Computed values

[Tersoff (force field)] ordered Ge₀.₆₂₅Si₀.₃₇₅ (space group #25), -0.75% [100] uniaxial strain: volume = 21.5 Å3/atom